First-principles data

Se [P3121] (-2.4% biaxial strain in the (0001) plane, other dimensions held) was studied in r²SCAN+D3(BJ) (remark: doubtful: it relaxed to a cell whose proportions differ from the given one's by over 8%), where its elastic strain energy equals 3.741 meV per atom and its average in-plane stress (tensile positive) equals -0.841 GPa. NaAgClBr [R3m] (+1% (0001) biaxial strain) was studied in MACE-MPA-0 (machine-learned potential), where its elastic strain energy equals 0.569 meV per atom and its average in-plane stress (tensile positive) equals 0.365 GPa. Within GFN1-xTB (tight binding), zinc-blende BP [F$\bar{4}$3m] (+2.4% (001) biaxial strain) is found to have an elastic strain energy of 13.97 meV per atom and an average in-plane stress (tensile positive) of 7.529 GPa. ordered YTa$_{0.5}$Nb$_{0.5}$O$_4$ [C2] (uniaxial strain ε = +1.2% along [100]) was studied in GGA-PBEsol, where its elastic strain energy equals 0.891 meV per atom and its applied uniaxial stress (σ > 0 for tension) equals 2.102 GPa. Within GGA-PBE, SnGe$_5$ [C2/m] (-1% (001) biaxial strain) is found to have an elastic strain energy of 1.944 meV per atom and an average in-plane stress (tensile positive) of -1.077 GPa. GeSi$_2$N$_4$ [Pm] (uniaxial strain ε = -2% along [010]) was studied in LDA, where its elastic strain energy equals 7.034 meV per atom and its applied uniaxial stress (σ > 0 for tension) equals -9.776 GPa. PtGe$_3$Se$_3$Te [P4/mmm] (uniaxial strain ε = +1% along [110]) was studied in PET-OMAD-S (machine-learned potential), where its elastic strain energy equals 0.304 meV per atom and its applied uniaxial stress (σ > 0 for tension) equals 0.459 GPa. ordered Zr$_{0.6}$Ti$_{0.4}$N [C2/m] (shear strain of +2.25% between the [001] and [010] directions) was studied in MACE-MPA-0 (machine-learned potential), where its elastic strain energy equals 2.446 meV per atom and its shear stress equals 3.104 GPa. Co$_3$Cu [I4/mmm] (-1.6% (110) biaxial strain) was studied in MEAM (force field), where its elastic strain energy equals 6.203 meV per atom and its average in-plane stress (tensile positive) equals -5.528 GPa. Within GFN1-xTB (tight binding), ordered W$_{0.75}$Mo$_{0.25}$S$_2$ [P$\bar{6}$m2] (-4.5% (0001) biaxial strain) is found to have an elastic strain energy of 53.84 meV per atom and an average in-plane stress (tensile positive) of -12.16 GPa. ordered Cd$_{0.25}$Zn$_{0.75}$S$_{0.5}$Se$_{0.5}$ [Cmm2] (+0.8% (100) biaxial strain) was studied in SevenNet-0+D3(BJ) (machine-learned potential), where its elastic strain energy equals 0.931 meV per atom and its average in-plane stress (tensile positive) equals 0.830 GPa. Mg3GaAlO6 [R3m] (+0.5% uniaxial strain along [0001]) was studied in GGA-PBE, where its elastic strain energy equals 0.177 meV per atom and its applied uniaxial stress (σ > 0 for tension) equals 1.020 GPa. Within SevenNet-l3i5 (machine-learned potential), ScIn$_2$GaO$_6$ [R3] (-1.2% (0001) biaxial strain) is found to have an elastic strain energy of 3.561 meV per atom and an average in-plane stress (tensile positive) of -3.933 GPa. MnNiP [P$\bar{6}$2m] (+3% (0001) biaxial strain) was studied in SevenNet-l3i5 (machine-learned potential), where its elastic strain energy equals 13.30 meV per atom and its average in-plane stress (tensile positive) equals 5.327 GPa. Within PET-OMat-S (machine-learned potential), Pt$_3$PdGeSi$_3$ [Pm] (+1.5% (100) biaxial strain) is found to have an elastic strain energy of 3.482 meV per atom and an average in-plane stress (tensile positive) of 2.368 GPa. Sn2SSe [Pmm2] (+1.5% uniaxial strain along [001]) was studied in SevenNet-0 (machine-learned potential), where its elastic strain energy equals 0.259 meV per atom and its applied uniaxial stress (σ > 0 for tension) equals 0.194 GPa. Within r²SCAN, 3C-SiC ([001] axis strained by +2%, remaining dimensions unchanged) is found to have an elastic strain energy of 5.228 meV per atom and an applied uniaxial stress (σ > 0 for tension) of 8.189 GPa. Within EAM (force field), Ag$_2$Cu$_2$Al [Immm] (-1.2% (100) biaxial strain) is found to have an elastic strain energy of 2.472 meV per atom and an average in-plane stress (tensile positive) of -2.164 GPa. Within MACE-MPA-0+D3(BJ) (machine-learned potential), W2SSe3 [C2/m] (+3% biaxial strain in the (100) plane) is found to have an elastic strain energy of 26.31 meV per atom and an average in-plane stress (tensile positive) of 6.739 GPa. Ti2NbN3 [P-3m1] (-1% biaxial strain in the (0001) plane) was studied in GGA-PBE (remark: doubtful), where its elastic strain energy equals 3.509 meV per atom. altaite (PbTe) (uniaxial strain ε = +1.5% along [001]) was studied in revTPSS, where its elastic strain energy equals 2.669 meV per atom and its applied uniaxial stress (σ > 0 for tension) equals 1.625 GPa. Within PBEsol+D3(BJ), GaAlN2 [P3m1] (-2% biaxial strain in the (0001) plane) (remark: doubtful: it includes the strain energy of another functional's geometry) is found to have an elastic strain energy of 27.82 meV per atom. Within r²SCAN, Sn2Si3C4Ge [Cm] (+3% biaxial strain in the (001) plane) is found to have an elastic strain energy of 24.99 meV per atom and an average in-plane stress (tensile positive) of 8.473 GPa. Within CHGNet 0.3.0 (machine-learned potential), NaZnF3 [Pnma] (-3% biaxial strain in the (001) plane) is found to have an elastic strain energy of 7.936 meV per atom and an average in-plane stress (tensile positive) of -3.623 GPa.